one N atom replacing one O atom in amorphous In-Ga oxide (In:Ga atomic ratio 2:1), original O-site coordination: 1 Ga + 2 In at 1.83, 2.11 and 2.19 Å, respectively; DFT-r2SCAN (remark: a learned potential made the glass; not checked against measurements, and a related check on crystals missed; the RPA puts such levels lower in energy; one site in one model); transition level (+/-) below Ec 0.48 eV
an interstitial O2 molecule in amorphous In-Ga oxide (In:Ga = 1:2), at a site beside a void where it rests at charge 0 as a triplet O2 molecule, with O bonded to no metal, and O bonded to no metal; DFT-r2SCAN (remark: a learned potential made the glass; not checked against measurements, and a related check on crystals missed; one site in one model); transition level (0/2-) below Ec 0.72 eV; acceptor level (0/-) below Ec 0.91 eV; double acceptor level (-/2-) below Ec 0.53 eV
F on O's site in amorphous InGaZnO4, at an O site originally bonded to Ga at 1.88 Å, Zn at 2.06 Å, Ga at 2.15 Å, In at 2.18 Å; HISS (remark: a learned potential made the glass; not checked against measurements; one site in one model; may include the glass's own relaxation); transition level (+/-) below Ec -0.88 eV
one F atom replacing one O atom in amorphous In-Zn oxide (In:Zn atomic ratio 1:3), former O site (originally 3 × In at 2.08/2.11/2.35 Å, 1 × Zn at 2.15 Å); DFT-HSE06 (remark: a learned potential made the glass; not checked against measurements; one site in one model; in a larger cell the conduction band may take its electrons); transition level (+/-) below Ec -1.77 eV
H interstitial in 10:1:1 (In:Ga:Zn) amorphous In-Ga-Zn oxide, 177-atom cell, configuration 3; DFT-HSE06 (remark: a learned potential made the glass; not checked against measurements; the RPA puts such levels lower in energy); E_CBM − ε(+1/-1) for the lowest-energy site at each q (hydride only at q = -1) -1.26 eV; EC − ε(+1/-1) with each charge state at its lowest-energy site -1.16 eV
an adatom of Co on free-standing monolayer h-BN; rev-vdW-DF2 (remark: the conduction band edge is a weakly bound state; such values missed their lab check); donor level (+/0) below Ec 3.36 eV; acceptor level (0/-) below Ec 0.51 eV
self-trapped holes (a peroxide at charge +2) in amorphous Ga-Zn oxide (Ga:Zn = 2:1), on atoms within a few Å of an O site at the top of the valence band, originally bonded to Zn at 1.81 Å, Zn at 1.84 Å, Zn at 1.91 Å; DFT-r2SCAN (remark: a learned potential made the glass; not checked against measurements, and a related check on crystals missed; a single hole may be bound too weakly; one site in one model; the holes would rather be in the valence band); double donor level (2+/+) below Ec 2.17 eV; donor level (+/0) below Ec 1.81 eV; double donor level (2+/+) above Ev -0.62 eV; donor level (+/0) above Ev -0.26 eV
substitutional N at the O site in a-InGaZnO with In:Ga:Zn = 3:2:1, O site with bonds of 1.88 Å to Ga, 1.98 Å to Zn, and 2.36 and 2.58 Å to In before substitution; DFT-r2SCAN (remark: a learned potential made the glass; not checked against measurements, and a related check on crystals missed; the RPA puts such levels lower in energy; one site in one model); transition level (+/-) below Ec 0.80 eV